Computed values

- monoclinic O2Zr, Zn substitutional on Zr, charge state -2: PBEsol d(Zn–O) for the 7th nearest O atom 2.52 Å, bond-stretching force constant k between Zn and its 7th closest O atom -1.1 eV/Å²